{"compound": "ordered Nb0.25Ta0.75Si", "space_group": "Pmmm, No. 47", "system": "at 5 GPa", "method": "DFT (r2SCAN)", "unit-cell parameter a [Å]": 3.533, "b-axis lattice constant [Å]": 3.706, "theoretical density [g/cm^3]": 10.18, "mean distance to the closest neighbouring atom [Å]": 2.568, "shortest Ta–neighbor distance in the first coordination shell [Å]": 2.560, "relative volume change [%]": -2.762}
{"compound": "Rh2Pt intermetallic", "space_group": "R32, No. 155", "method": "vdW-DF", "DOS near EF (about ±0.2 eV) [states/eV per atom]": 2.289}
{"compound": "TaWB4", "space_group": "P-6m2", "method": "DFT-PBEsol", "calculated VBM–CBM gap [eV]": 0.00}
{"compound": "ScAlO3", "space_group": "R3c", "system": "-1.5% biaxial strain in the (0001) plane", "method": "rigid-ion Morse (force field)", "remark": "without LO-TO splitting", "highest optical phonon frequency at Γ [cm^-1]": 846}
{"compound": "BaSr2Ti3O9", "space_group": "P-3m1", "method": "SevenNet-l3i5 (machine-learned potential)", "cell volume per atom [A^3/atom]": 12.6}
{"compound": "Hf5Co4Ni", "space_group": "P4/mmm", "system": "+3% biaxial strain in the (001) plane", "method": "DFT-PBEsol", "magnetization M [μB/atom]": 0.00}
{"compound": "Ag4Cu3In3", "space_group": "Amm2", "method": "PET-OMat-S (machine-learned potential)", "cell volume per atom [A^3/atom]": 18.0}
{"compound": "ordered Sc0.75Al0.25N", "space_group": "P-43m, No. 215", "system": "+0.75% strain applied along the [110] axis", "method": "DFT (r2SCAN)", "theoretical density [g/cm^3]": 3.355, "mean distance to the closest neighbouring atom [Å]": 2.003, "shortest Sc–neighbor distance in the first coordination shell [Å]": 2.100, "distance from scandium to the furthest atom in its first coordination sphere [Å]": 2.107, "⟨ε⊥⟩ [%]": -0.264}
{"compound": "Ba2GdSbO6 double perovskite", "method": "DFT (r2SCAN)", "magnetization M [μB/atom]": 0.70}
{"compound": "RuCoPtNi intermetallic", "space_group": "Pmmm, No. 47", "method": "PET-OMat-S (machine-learned potential)", "lowest optical phonon frequency at Γ (imaginary shown as negative) [cm^-1]": 116.8}
{"compound": "CoPtNi2Si4", "space_group": "Pm", "system": "-1% uniaxial strain along [001]", "method": "optB88-vdW", "DOS near EF (about ±0.2 eV) [states/eV per atom]": 0.279}
{"compound": "Tb2Fe3GaSn4 intermetallic", "space_group": "Cmc2_1, No. 36", "method": "DFT-PBE", "formation enthalpy [eV atom⁻¹]": -0.22}